{"compound": "amorphous 3:2:1 indium-gallium-zinc oxide", "system": "H atom (neighbours Zn at 1.70 Å (which has 4 O), Zn at 1.82 Å (5 O); nearest O at 2.56 and 2.63 Å) at interstitial H (charge -1; as H on metal; nearest metals Zn at 1.7 Å, Zn at 1.8 Å, Ga at 3.1 Å, Zn at 3.1 Å and Ga at 3.2 Å)", "method": "LAK on r2SCAN geometries", "remark": "such values missed their lab check, which had only other elements; a learned potential made the glass; usually not the lowest form at this charge", "²H quadrupolar coupling constant (C_Q) [MHz]": 0.060, "EFG asymmetry parameter η": 0.13}
{"compound": "a-GaZnO (Ga:Zn = 1:5)", "system": "H atom (neighbours Zn at 1.69 Å (which has 3 O), Ga at 1.78 Å (4 O), Zn at 2.24 Å (4 O); nearest O at 2.51 and 2.60 Å) at interstitial H (charge -1; as H on metal; nearest metals Zn at 1.7 Å, Ga at 1.8 Å, Zn at 2.2 Å, Zn at 3.0 Å and Zn at 3.1 Å)", "method": "LAK on r2SCAN geometries", "remark": "such values missed their lab check, which had only other elements; a learned potential made the glass; usually not the lowest form at this charge", "²H quadrupolar coupling constant (C_Q) [MHz]": 0.060, "EFG asymmetry parameter η": 0.38}
{"compound": "a-GaZnO (Ga:Zn = 2:1)", "system": "H atom (of a hydroxyl; nearest O at 0.968 and 2.49 Å; its O has Ga at 1.89 Å (which has 4 O), Zn at 2.07 Å (4 O)) at interstitial H (charge -1; as a hydroxyl; nearest metals Ga at 2.4 Å, Zn at 2.6 Å, Zn at 2.7 Å, Zn at 3.1 Å and Ga at 3.2 Å)", "method": "HSE06 on r2SCAN geometries", "remark": "such values missed their lab check, which had only other elements; a learned potential made the glass; metals trap two of the electrons", "²H quadrupolar coupling constant (C_Q) [MHz]": 0.295, "EFG asymmetry parameter η": 0.04}
{"compound": "a-GaZnO (Ga:Zn = 5:1)", "system": "H atom (of a hydroxyl; nearest O at 0.970 and 2.37 Å; its O has Ga at 1.91 Å (which has 4 O), Ga at 1.94 Å (5 O)) at interstitial H (charge +1; as a hydroxyl; nearest metals Ga at 2.4 Å, Ga at 2.5 Å, Ga at 2.9 Å, Ga at 3.0 Å and Ga at 3.0 Å)", "method": "r2SCAN", "remark": "such values missed their lab check, which had only other elements; a learned potential made the glass", "²H quadrupolar coupling constant (C_Q) [MHz]": 0.281, "EFG asymmetry parameter η": 0.09}
{"compound": "a-InZnO (In:Zn = 5:1)", "system": "H atom (neighbours In at 1.82 Å (which has 5 O); nearest O at 2.61 and 2.76 Å) at an O vacancy holding one H (charge -1; as H on metal; the missing O was bonded to 3 In; nearest metals In at 1.7 Å, In at 1.9 Å, In at 2.3 Å, Zn at 3.0 Å and In at 3.8 Å)", "method": "r2SCAN", "remark": "such values missed their lab check, which had only other elements; a learned potential made the glass; it may ionize in a larger cell; metals trap two of the electrons, and in HSE06 such forms are almost never as stable as charge +1", "²H quadrupolar coupling constant (C_Q) [MHz]": 0.043, "EFG asymmetry parameter η": 0.04}
{"compound": "amorphous 1:4:1 indium-gallium-zinc oxide", "system": "H atom (of a hydroxyl; nearest O at 0.981 and 1.97 Å; its O has Ga at 1.93 Å (which has 4 O), Zn at 1.95 Å (4 O)) at an O vacancy holding two H (charge +2; as one H on metal and a hydroxyl; the missing O was bonded to 2 Ga and 1 Zn; nearest metals Ga at 1.9 Å, Ga at 2.2 Å, Zn at 2.6 Å, Ga at 3.0 Å and Ga at 3.6 Å)", "method": "HSE06 on r2SCAN geometries", "remark": "such values missed their lab check, which had only other elements; a learned potential made the glass", "²H quadrupolar coupling constant (C_Q) [MHz]": 0.249, "EFG asymmetry parameter η": 0.06}